Simulation summary

Formula	Space group	Case	Method	Remark	Result
a-InGaZnO (In:Ga:Zn = 2:1:1)	-	O atom (bonded to 2 In, 1 Ga and 1 Zn at 1.85 to 2.17 Å), pristine, quenched model 1	HSE06 on r2SCAN geometries	such values missed their lab check; a learned potential made the glass; the sign means little, as η is near 1	oxygen-17 quadrupolar coupling C_Q 2.35 MHz
amorphous SiO₂ with 4.1 OH per 100 Å² of surface	-	MoCl5 adsorbed on a full inhibitor layer of CF3COOH (bound by CF3COOH + OH* → C2O2F3* + H2O; 3.4 per nm²), 1.45 nm² supercell, gas pressure 10 Pa	transition-state theory on optB88-vdW//r2SCAN+rVV10	not checked against measurements; one patch of a glass that a learned potential made; the slab has a lower form; with estimated vibrations	log10 of the equilibrium fractional coverage by the intact molecule at 400 °C, ignoring reactions -8.3
breaking of the silicon-silicon bond in Si(SiH₃)(OH)₂-SiH₃ (a molecular model of silicon) by liquid water	-	in pure water, 3 extra waters treated explicitly, associative pathway other than the most favorable one found	ωB97M-V/C-PCM//B3LYP-D4	this method missed its lab check	ΔG‡ at 25 °C (maximum rise in G from the reactants or any prior minimum) 103.5 kJ mol⁻¹
Mo	Im-3m, cubic	C atom adsorption on the (110) surface, unreconstructed vicinal (5 4 -1) surface, steps along [1-11], terrace width 11.5 Å, one C per 8.1 Å of step length, C at a mid-terrace site coordinated to 4 terrace Mo	GGA-PBEsol	-	z − z(unrelaxed terrace) 0.35 Å; minimum C-Mo distance 1.97 Å